{"formula": "clean W(110)", "case": "ordered monolayer of the amine C12H27N (R-NH2 → RNH2*, R = dodecyl)", "xc": "r2SCAN+rVV10 on rev-vdW-DF2 geometries", "remark": "not checked against measurements; a small difference, which magnifies errors", "reaction energy per added molecule (on going from 3.54 to 4.04 per nm², negative if favourable) [eV]": -1.7, "reaction energy per added molecule (on going from 4.04 to 4.72 per nm², negative if favourable) [eV]": -1.6}
{"formula": "clean Cu(111)", "case": "ordered monolayer of the amine C8H19N (R-NH2 → RNH2*, R = octyl)", "xc": "optB88-vdW on rev-vdW-DF2 geometries", "remark": "not checked against measurements; a small difference, which magnifies errors; at one density or more, not every molecule is bonded to the surface", "reaction energy per added molecule (on going from 4.55 to 5.21 per nm², negative if favourable) [eV]": -1.5}